First-principles data

We ran DFT-r2SCAN on Br substituting for P (Br_P) in GaAl3P4 (space group P-43m) (an ordered alloy) (remark: this charge state isn't settled) and found that its closest bromine–aluminum distance, charge state +2 is 2.65 Å, its distance of the Br atom from the lattice site, charge +2 is 0.05 Å, its closest bromine–aluminum distance, charge state +1 is 2.57 Å, its distance of the Br atom from the lattice site, charge +1 is 0.36 Å, its closest bromine–aluminum distance, charge state 0 is 2.56 Å and its distance of the Br atom from the lattice site, charge 0 is 0.06 Å.